Within LAK, Mg5Tl2 in #72 (r2SCAN cell and atomic positions, with b > a > c) is found to have an areal ballistic conductance for transport normal to the (001) plane of 0.468 ×10¹⁵ S/m², an areal ballistic conductance for transport normal to the (100) plane of 0.440 ×10¹⁵ S/m², an areal ballistic conductance for transport normal to the (010) plane of 0.476 ×10¹⁵ S/m², an areal ballistic conductance for transport normal to the (110) plane of 0.465 ×10¹⁵ S/m², an areal ballistic conductance for transport normal to the (101) plane of 0.474 ×10¹⁵ S/m² and an areal ballistic conductance for transport normal to the (011) plane of 0.469 ×10¹⁵ S/m².
CaSn in #63 (r2SCAN cell and atomic positions, with b > a > c) was studied in LAK, where its areal ballistic conductance for transport normal to the (111) plane equals 0.259 ×10¹⁵ S/m².